Calculated properties

| compound | symmetry | case | method | remark | result |
|---|---|---|---|---|---|
| 2H-tungsten disulfide | - | H interstitial (H_i), 2H polytype, at the measured lattice, charge 0, Cs symmetry, local vibrational mode: the 4th highest of 4, mostly of atoms other than the defect's H, in a phonon gap | r2SCAN meta-GGA | - | modal KE fraction (S neighbour, 1.43 Å from defect H) 0.77; fractional contribution of the defect's hydrogen atom to the kinetic energy of the mode 0.06 |
| alpha-Al2O3 | R-3c | C on O's site next to La on Al's site, charge 0, C1 symmetry, local vibrational mode: the highest of 2 | r2SCAN meta-GGA | - | fractional contribution of the defect's carbon atom to the kinetic energy of the mode 0.75; KE(Al)/KE(mode) for Al at 1.90 Å from defect C (higher ratio of 2 such atoms) 0.11; modal KE fraction (Al neighbour, 1.96 Å from defect C) 0.03; mode kinetic energy fraction on Al at 1.90 Å from the defect C atom (lower value of 2 such neighbors) 0.02; vibration angle of the defect's C atom with respect to the c-axis 28 degrees |
| silicon | - | substitutional O (O_Si), charge -1, C2v symmetry, local vibrational mode: the 2nd highest of 2, mostly of atoms other than the defect's O | r2SCAN meta-GGA | - | squared amplitude of the normalised mass-weighted eigenvector on a Si atom 1.68 Å from the defect O, larger of 2 such values 0.42; lower of the kinetic energy distribution (KED) fractions for the 2 silicon atoms 1.68 Å from the defect's oxygen 0.42; fractional contribution of the defect's oxygen atom to the kinetic energy of the mode 0.08 |
| gallium nitride | - | Li–Li complex (Li_i–Li_Ga), charge -1, Cs symmetry, local vibrational mode: the 7th highest of 9 found about its light atoms, mostly of atoms other than the defect's Li and Li, in a phonon gap | r2SCAN meta-GGA | further local modes may be missing | modal KE fraction (N neighbour, 1.85 Å from defect Li) 0.04 |